O-vacancy defect near the interface of an amorphous Y2O3 film on amorphous SiO2, distance to interface 1 = 4.3 Å, in a-SiO2, Si coordination number 2 by HSE06 (remark: one site in one model) -> integrated spin density in charge state +2 0.00 Bohr magnetons, shortest Si-Si distance across the vacancy in charge state +2 4.46 angstrom